Calculated properties

MS2 run on Ag2Al2SeS3 (space group C2, No. 5) finished: formation energy referenced to the I-42d phases of AgAlSe2 and AgAlS2 = 3.454 meV atom⁻¹